rev-vdW-DF2 with HSE06 band edges gives the point defect Ba(Si) in zinc blende GeSi (Δμi = 0 for all elements, relative to the elemental phases) (remark: not converged with the cell's size; not checked against measurements) a formation energy with the Fermi level at midgap of 2.26 eV and a ground-state defect charge for EF − EV = Eg/2 of 0.00 e.
r2SCAN with HSE06 band edges gives the point defect N(C) in boron carbide [Cm, no. 8] (substitutional 2a site bonded to 4 B, mean bond length at the site 1.56 Å, atoms exchanged with the pure elemental phases) (remark: not checked against measurements) a formation energy with the Fermi level at midgap of -0.40 eV and a ground-state defect charge for EF − EV = Eg/2 of 1 e.
DFT-HSE06 gives the point defect Ce(Al) in alpha-alumina [R-3c, no. 167] (Δμi = 0 for all elements, relative to the elemental phases) (remark: a hybrid suits this metal reservoir poorly; not checked against measurements) a formation energy with the Fermi level at midgap of 2.21 eV, a ground-state defect charge for EF − EV = Eg/2 of 0.00 e, a formation energy in the +2 charge state with the Fermi level at the valence band maximum of -1.74 eV, a formation energy in the +1 charge state with the Fermi level at the valence band maximum of -1.64 eV and a formation energy in the 0 charge state with the Fermi level at the valence band maximum of 2.21 eV.
DFT-HSE06 predicts that the point defect Al(Zr) in HZO [Cmmm, no. 65] (Δμi = 0 for all elements, relative to the elemental phases) (remark: a hybrid suits this metal reservoir poorly; not checked against measurements) has a formation energy with the Fermi level at midgap of 3.14 eV, a ground-state defect charge for EF − EV = Eg/2 of -1 e, a formation energy in the +3 charge state with the Fermi level at the valence band maximum of 3.30 eV, a formation energy in the +2 charge state with the Fermi level at the valence band maximum of 3.72 eV, a formation energy in the +1 charge state with the Fermi level at the valence band maximum of 4.34 eV and a formation energy in the -1 charge state with the Fermi level at the valence band maximum of 5.80 eV.
DFT-HSE06 gives the point defect Y(Ga) in α-gallium oxide (Δμi = 0 for all elements, relative to the elemental phases) (remark: a hybrid suits this metal reservoir poorly; not checked against measurements) a formation energy with the Fermi level at midgap of -3.18 eV, a ground-state defect charge for EF − EV = Eg/2 of 0.00 e, a formation energy in the +2 charge state with the Fermi level at the valence band maximum of -3.99 eV and a formation energy in the 0 charge state with the Fermi level at the valence band maximum of -3.18 eV.
rev-vdW-DF2 with HSE06 band edges gives the point defect Hᵢ in silicon (Δμi = 0 for all elements, relative to the elemental phases) (remark: not checked against measurements) a formation energy with the Fermi level at midgap of 1.42 eV and a ground-state defect charge for EF − EV = Eg/2 of 1 e.
DFT-HSE06 predicts that the point defect Si(Nb) in B-niobium pentoxide (Δμi = 0 for all elements, relative to the elemental phases) (remark: a hybrid suits this metal reservoir poorly; not checked against measurements) has a formation energy with the Fermi level at midgap of 3.08 eV, a ground-state defect charge for EF − EV = Eg/2 of -1 e, a formation energy in the +3 charge state with the Fermi level at the valence band maximum of -1.97 eV and a formation energy in the -1 charge state with the Fermi level at the valence band maximum of 5.17 eV.
rev-vdW-DF2 with HSE06 band edges gives the point defect In(Mg) in rutile magnesium fluoride [P4₂/mnm, no. 136] (Δμi = 0 for all elements, relative to the elemental phases) (remark: not checked against measurements) a formation energy with the Fermi level at midgap of 4.34 eV and a ground-state defect charge for EF − EV = Eg/2 of 1 e.
r2SCAN+rVV10 with HSE06 band edges gives the point defect N(S) in 2H-molybdenum disulfide (Δμi = 0 for all elements, relative to the elemental phases) (remark: not checked against measurements) a formation energy with the Fermi level at midgap of 1.55 eV and a ground-state defect charge for EF − EV = Eg/2 of -1 e.
DFT-HSE06 gives vanadium on the calcium site in fluorite calcium fluoride (Δμi = 0 for all elements, relative to the elemental phases) (remark: a hybrid suits this metal reservoir poorly; not checked against measurements) a formation energy with the Fermi level at midgap of 2.44 eV, a ground-state defect charge for EF − EV = Eg/2 of 1 e, a formation energy in the +3 charge state with the Fermi level at the valence band maximum of -5.63 eV, a formation energy in the +2 charge state with the Fermi level at the valence band maximum of -4.46 eV, a formation energy in the +1 charge state with the Fermi level at the valence band maximum of -2.28 eV and a formation energy in the 0 charge state with the Fermi level at the valence band maximum of 3.25 eV.
DFT-HSE06 predicts that P on Sb's site in orthorhombic Sb2Se3 [Pnma] (on the 4c site with 6 Se neighbours at a mean 2.95 Å, with the pure elements as reservoirs) (remark: not checked against measurements) has a formation energy with the Fermi level at midgap of 0.76 eV, a ground-state defect charge for EF − EV = Eg/2 of 0.00 e, a formation energy in the +2 charge state with the Fermi level at the valence band maximum of 0.15 eV, a formation energy in the 0 charge state with the Fermi level at the valence band maximum of 0.76 eV and a formation energy in the -2 charge state with the Fermi level at the valence band maximum of 3.38 eV.
rev-vdW-DF2 with HSE06 band edges predicts that the point defect Ge(Si) in 4H-silicon carbide (at the 2b position with 4 carbon neighbors averaging 1.89 Å away, atoms exchanged with the elements in their pure form) (remark: not checked against measurements) has a formation energy with the Fermi level at midgap of 1.44 eV and a ground-state defect charge for EF − EV = Eg/2 of 0.00 e.
DFT-HSE06 gives Y on Hf's site in monoclinic HfO2 [P21/c] (with the pure elements as reservoirs) (remark: a hybrid suits this metal reservoir poorly; not checked against measurements) a formation energy with the Fermi level at midgap of 0.85 eV, a ground-state defect charge for EF − EV = Eg/2 of -1 e, a formation energy in the +1 charge state with the Fermi level at the valence band maximum of 2.10 eV and a formation energy in the -1 charge state with the Fermi level at the valence band maximum of 3.69 eV.
DFT-HSE06 gives the point defect Ga(In) in Al₇InN₈ [Cm, no. 8] (atomically ordered alloy, each species in equilibrium with its pure elemental phase) (remark: not checked against measurements) a formation energy with the Fermi level at midgap of -1.92 eV, a ground-state defect charge for EF − EV = Eg/2 of 0.00 e and a formation energy in the 0 charge state with the Fermi level at the valence band maximum of -1.92 eV.
r2SCAN with HSE06 band edges gives Mo on Al's site in Al7BN8 [Cm] (an ordered alloy, on the 4b site with 4 N neighbours at a mean 1.90 Å, in the growth that favours it most, with chemical potentials relative to the elements of 0 eV for Mo and -2.17 eV for Al) (remark: the host itself is unstable; the chemical potentials are unsure; not checked against measurements) a formation energy with the Fermi level at midgap of 2.08 eV.
r2SCAN with HSE06 band edges gives the point defect C(Si) in hafnium silicate [I4₁/amd, no. 141] (Δμi = 0 for all elements, relative to the elemental phases) (remark: not checked against measurements) a formation energy with the Fermi level at midgap of 6.38 eV and a ground-state defect charge for EF − EV = Eg/2 of 0.00 e.
rev-vdW-DF2 with HSE06 band edges gives the point defect Sn(Zr) in m-zirconia (Δμi = 0 for all elements, relative to the elemental phases) (remark: not checked against measurements) a formation energy with the Fermi level at midgap of 5.99 eV and a ground-state defect charge for EF − EV = Eg/2 of 0.00 e.
rev-vdW-DF2 with HSE06 band edges predicts that the point defect Si(Ti) in rutile titanium dioxide [P4₂/mnm, no. 136] (Δμi = 0 for all elements, relative to the elemental phases) (remark: not checked against measurements) has a formation energy with the Fermi level at midgap of 1.69 eV and a ground-state defect charge for EF − EV = Eg/2 of 0.00 e.
DFT-HSE06 predicts that interstitial Mo in 1T-HfS2 [P-3m1] (with the pure elements as reservoirs) (remark: a lower state may be missing; a hybrid suits this metal reservoir poorly; not checked against measurements) has a formation energy with the Fermi level at midgap of -0.30 eV, a ground-state defect charge for EF − EV = Eg/2 of 2 e, a formation energy in the +3 charge state with the Fermi level at the valence band maximum of -2.96 eV, a formation energy in the +2 charge state with the Fermi level at the valence band maximum of -2.13 eV and a formation energy in the +1 charge state with the Fermi level at the valence band maximum of -0.46 eV.
rev-vdW-DF2 with HSE06 band edges gives the point defect Pdᵢ in magnesium oxide (Δμi = 0 for all elements, relative to the elemental phases) (remark: a lower state may be missing; not checked against measurements) a formation energy with the Fermi level at midgap of 9.72 eV and a ground-state defect charge for EF − EV = Eg/2 of 0.00 e.
r2SCAN with HSE06 band edges predicts that Zn on Ta's site in Aurivillius-phase SrBi2Ta2O9 [Cmc21] (with the pure elements as reservoirs) (remark: not checked against measurements) has a formation energy with the Fermi level at midgap of 8.30 eV and a ground-state defect charge for EF − EV = Eg/2 of -3 e.
rev-vdW-DF2 with HSE06 band edges gives vanadium on the gallium site in gallium nitride (Δμi = 0 for all elements, relative to the elemental phases) (remark: not checked against measurements) a formation energy with the Fermi level at midgap of -0.13 eV and a ground-state defect charge for EF − EV = Eg/2 of 1 e.
rev-vdW-DF2 with HSE06 band edges predicts that the point defect Naᵢ in rutile germanium dioxide [P4₂/mnm, no. 136] (Δμi = 0 for all elements, relative to the elemental phases) (remark: a lower state may be missing; not checked against measurements) has a formation energy with the Fermi level at midgap of 1.43 eV and a ground-state defect charge for EF − EV = Eg/2 of 1 e.
r2SCAN+rVV10 with HSE06 band edges gives the point defect Pdᵢ in indium phosphide (Δμi = 0 for all elements, relative to the elemental phases) (remark: a lower state may be missing; not checked against measurements) a formation energy with the Fermi level at midgap of 0.81 eV and a ground-state defect charge for EF − EV = Eg/2 of 0.00 e.